According to r2SCAN, Fe1 I1 Na1 O6 in P312 (at 5 GPa) has a volume per atom of 11.4 Å³ per atom. At the r2SCAN level, TlC4O2F2 in P-1 (+1.5% uniaxial strain along [010]) shows a maximum first-shell bond length around thallium of 3.281 Å and an average transverse strain of -0.446 %.